crystal, symmetry, case, functional, Bader charge on Co [e], shortest cobalt-silicon distance [Å], Co height above the topmost host atom [Å]
MoSi2, "I4/mmm, no. 139", "cleavage along a (001) plane doped with Co at Mo sites, C11b structure, 2.44 Co per nm² or 1 per 4 primitive cells of the plane, charge-neutral cell, cleaved between atomic planes 1.33 Å apart, Si-terminated on both sides, Co at the relaxed surface after cleavage", r²SCAN, -0.63, 2.232, -1.60